* Ta4Rh, (110) film, about 10 Å thick ({310} on the underlying cubic axes): HSE06 N(E) within ~0.2 eV of E$_F$ 0.892 states/eV per atom
* rhombohedral Cs$_3$KNa$_2$P$_3$H$_3$ (R3, rhombohedral): PET-MAD-S 1.6+D3(BJ) (machine-learned potential) B$_0$ 16 GPa
* orthorhombic Al$_3$P$_2$Sb(010) surface (Imm2, orthorhombic), 12.1 Å slab: HSE06 valence band maximum below the vacuum level 5.09 eV
* tetragonal TaAs$_2$(100) surface (I4/mmm, tetragonal), 10.2 Å slab: r2SCAN work function 4.42 eV
* hexagonal Ti$_3$C$_2$As (P6$_3$/mmc, hexagonal), As$_{\mathrm{i}}^{×}$, periodic cell with 48 atoms: r²SCAN+D3(BJ) N(E) within ~0.4 eV of E$_F$ 0.360 states/eV per atom
* rhombohedral La$_2$Rh$_3$Hg (R$\bar{3}$m, rhombohedral): OFR2 N(E) within ~0.4 eV of E$_F$ 0.652 states/eV per atom
* Ba5Cr5O14 (P-3m1): PBEsol+DMFT (remark: not the ground state) maximum dynamically screened moment of a d shell in the paramagnetic state 2.715 μ_B, max. d-shell μ$_{inst}$ 2.916 μ_B
* monoclinic ZrPt$_6$Zn$_5$ (C2/m, monoclinic), V$_{\mathrm{Pt}}^{×}$ (next to 4 Pt, 7 Zn and 1 Zr), periodic cell with 36 atoms: HSE06 N(E) within ~0.4 eV of E$_F$ 0.220 states/eV per atom
* MgF2 (Pbcn), Bi substituting for Mg, 1 in 8: WC (remark: doubtful: it includes the strain energy of another functional's geometry) substitution energy E$_{sub}$ 6.94 eV
* tetragonal CuAl$_2$AsSe$_2$(100) surface (I$\bar{4}$m2, tetragonal), 9.9 Å slab: HSE12 computed E$_g$ (direct) 0.774 eV
* rhombohedral TiMoC(11$\bar{2}$0) surface (R3m, rhombohedral), 7.5 Å slab: HSE06 computed bandgap 0.00 eV
* monoclinic ordered In$_{0.375}$Ga$_{0.125}$Al$_{0.5}$P (Pm, monoclinic), V$_{\mathrm{P}}^{×}$ (site 2 of 8), periodic cell with 32 atoms: HSE06 (remark: doubtful) net spin magnetic moment per cell 0.500 μ_B, largest local magnetic moment (spin contribution) 0.078 μ_B